At the r²SCAN level, EuBeGe (P63/mmc) shows a ρ_calc of 6.41 g/cm³, a cohesive energy of the solid of 3.84 eV per atom and a density of states at the Fermi level of 0.80 per eV per atom.
At the r2SCAN+U level, BaMgO2 (P4/mmm) shows a ρ_calc of 5.03 g/cm³.
According to r²SCAN, GdMgTl (P-62m) has a ρ_calc of 8.26 g/cm³, a signed distance to the hull of all other phases (positive above) of -94 meV per atom, a cohesive energy of the solid of 3.02 eV per atom and a density of states at the Fermi level of 0.12 per eV per atom.
According to r2SCAN+U, Ca5Mn4O10 (C2/m) has a ρ_calc of 3.95 g/cm³.